LAK with a full core hole on r2SCAN geometries predicts that an O atom (neighbours In at 2.08 Å (which has 5 O), In at 2.12 Å (5 O), In at 2.24 Å (6 O), In at 2.27 Å (6 O); 3.43 Å from the defect) at an O vacancy (charge +2; the missing O was bonded to 4 In; nearest metals In at 2.3 Å, In at 2.5 Å, In at 2.6 Å, In at 2.7 Å and Zn at 3.2 Å) in indium zinc oxide (amorphous, 5 In per 1 Zn) (spectral broadening 1 eV, measured ZnO peak used as the energy calibration standard) (remark: such values missed their lab check; a learned potential made the glass) has an onset energy of the oxygen K-edge NEXAFS spectrum at the 0.25 Mb level of 531.12 eV, an O K-edge XAS centroid (528–548 eV) of 538.37 eV, a photon energy of the 1st of 3 absorption maxima at the oxygen K edge of 533.1 eV, an O K-edge XAS peak position (peak 2 of 3) of 538.8 eV and an O K-edge photoabsorption peak location (no. 3 of 3) of 541.4 eV. r2SCAN with half a core hole gives an O atom (neighbours Ga at 1.84 Å (which has 4 O), Zn at 1.94 Å (4 O), In at 2.12 Å (5 O)) in amorphous InGaZnO4 of low density (4.75 g/cm³) (defect-free, quenched sample 8, 1 eV broadening, energy scale calibrated to ZnO's measured peak) (remark: such values missed their lab check; a learned potential made the glass) an onset energy of the oxygen K-edge NEXAFS spectrum at the 0.25 Mb level of 531.91 eV, an O K-edge XAS centroid (528–548 eV) of 538.93 eV, a photon energy of the 1st of 2 absorption maxima at the oxygen K edge of 533.4 eV and an O K-edge XAS peak position (peak 2 of 2) of 538.1 eV.